{"compound": "monoclinic NiCo₂Se₄", "system": "neutral nickel vacancy defect (VNi), Ni-rich conditions", "method": "DFT (r2SCAN)", "defect formation energy (no ionic relaxation) [eV]": 0.33, "change in net magnetic moment [μB]": 1.3}
{"compound": "Hf₃P₂", "space_group": "Pnma, #62", "system": "neutral hafnium vacancy defect (VHf), Wyckoff 4c, x = 0.37, y = 0.25, z = 0.07, hafnium-rich", "method": "DFT (r2SCAN)", "defect formation energy (no ionic relaxation) [eV]": 2.44}
{"compound": "TlEuS2", "space_group": "R-3m", "system": "neutral Eu vacancy, Eu-rich", "method": "r2SCAN+rVV10", "defect formation energy (no ionic relaxation) [eV]": 8.54, "change in net magnetic moment [μB]": 6.3}
{"compound": "SrYBS4", "space_group": "P21/m", "system": "neutral B vacancy, B-rich", "method": "DFT (r2SCAN)", "remark": "Another defect let the crystal relax to a form that is 3 meV per atom lower, so the crystal is unstable at 0 K, and these numbers are for the undistorted form", "defect formation energy (no ionic relaxation) [eV]": 4.82}